DFT results

Within HSE06, InGa₂Al₂P₅ (C222) is found to have a ΔE vs. I-4m2 order of -4.170 meV/atom.
Within r²SCAN, RuNi₂Pt₂Pd (P4mm) (remark: doubtful) is found to have a ΔE vs. I-4m2 order of -1.621 meV/atom.
Within r²SCAN, LaPdPtGe₂ (F222) (F222 configuration) (remark: doubtful: the cells may differ in a second way, such as a distortion that only some of them made, so their differences needn't come from the stated change) is found to have a ΔE vs. I-4m2 order of 2.651 meV/atom.
SrMgZnSi₂ (P4/nmm) was studied in PET-OMat-S (machine-learned potential), where its ΔE vs. I-4m2 order equals -13.20 meV/atom.
Within HSE12s, CrHfCN (Fdd2) (remark: doubtful: it includes the strain energy of another functional's geometry) is found to have a ΔE vs. I-4m2 order of -10.70 meV/atom.
Sn3GeSi2 (C222) was studied in HSE06, where its ΔE vs. I-4m2 order equals -0.224 meV/atom.
CsRbAg₂Br₆ (P4/mmm) (P4/mmm chemical order, 67% hetero-pairs) was studied in HSE06 (remark: doubtful: it includes the strain energy of another functional's geometry), where its ΔE vs. I-4m2 order equals 0.689 meV/atom.
RbNaCdTe2 (P2/c) was studied in PBEsol, where its ΔE vs. I-4m2 order equals -9.815 meV/atom.